Computed values

Calculations on BeCd2SeTe2(100) surface [I-4m2] (d_slab = 6.4 Å) with MS0 yield an E_vac − E_CBM of 3.68 eV.

Calculations on CuNb2O6(100) surface [P-1] (d_slab = 7.3 Å) with r2SCAN+D3(BJ) (remark: not the ground state) yield an E_vac − E_CBM of 5.36 eV.

Calculations on KClF2(11-20) surface [R-3m] (d_slab = 6.5 Å) with r2SCAN+D3(BJ)-ATM yield an E_vac − E_CBM of 2.91 eV.

Calculations on Ti3MoC3(001) surface [Cmcm] (d_slab = 4.3 Å) with HSE12s (remark: doubtful) yield an E_vac − E_CBM of 3.65 eV.